Simulation summary

formula, symmetry, theory, orbital-resolved DOS at EF for Zr 4d (eV⁻¹ per Zr atom), orbital-resolved DOS at EF for Ir 5d (eV⁻¹ per Ir atom), orbital-resolved DOS at EF for Cu 3d (eV⁻¹ per Cu atom)
Zr2IrCu, #225, r2SCAN, 1.00, 0.42, 0.17